{"compound": "LiPt2V", "space_group": "P4/mmm, tetragonal", "method": "MACE-MPA-0 (machine-learned potential)", "remark": "without LO-TO splitting", "highest optical phonon frequency at Γ [1/cm]": 435}
{"compound": "CdGeNSr2", "space_group": "P21/m, monoclinic", "method": "r2SCAN", "remark": "without LO-TO splitting", "highest optical phonon frequency at Γ [1/cm]": 482}